Simulation summary

crystal; symmetry; theory; states at the Fermi level [per eV per atom]
Sc2AuSn; I4/mmm; r²SCAN; 0.63
Y2Pd3Pt3; Pmmm; r²SCAN; 0.53